DFT results

revPBE predicts that InSn (C2/m) has an enthalpy of formation of 0.04 eV/atom. PBE+D3(BJ) predicts that WMoS4 (Pmmn) has an enthalpy of formation of -0.99 eV/atom. LDA gives Fe2P-type Pt2Ge (P-62m) an enthalpy of formation of -0.37 eV/atom. PBEsol gives NbAs2 (C2/m) an enthalpy of formation of -0.59 eV/atom. MACE-MPA-0 (machine-learned potential) predicts that CoNiSi4 (P4/mmm) has an enthalpy of formation of -0.45 eV/atom. PBEsol predicts that a free-standing 2D crystal of Bi4Sb2Se9 has an enthalpy of formation of -0.32 eV/atom. PET-OMAD-S (machine-learned potential) predicts that ordered Sn0.5Si2Ge0.5C2 (Cm) has an enthalpy of formation of 0.16 eV/atom. PBE gives Ga8P7N (Fm-3m) an enthalpy of formation of 0.08 eV/atom. PBEsol gives ScIn2GaO6 (R3) an enthalpy of formation of -2.30 eV/atom. PBE gives Mn3Ir (P63/mmc) an enthalpy of formation of -0.17 eV/atom. vdW-DF2 predicts that CdHfO3 (R3c) has an enthalpy of formation of -2.87 eV/atom. PBEsol predicts that Si2CGe (P3m1) has an enthalpy of formation of 0.33 eV/atom.